r2SCAN, of the electrons alone, at long wavelengths predicts that LiInS2 (Pm) has a refractive index of 2.166 and a refractive index anisotropy (Δn) of 0.079. Measurements on LiInS2 (Pna21) find a refractive index of 2.2455 (single crystal, at 600 nm, middle principal value, as-grown).
r2SCAN, of the electrons alone, at long wavelengths gives Ba4TiP4 (P-43n) a refractive index of 2.779 and a refractive index anisotropy (Δn) of 0.000.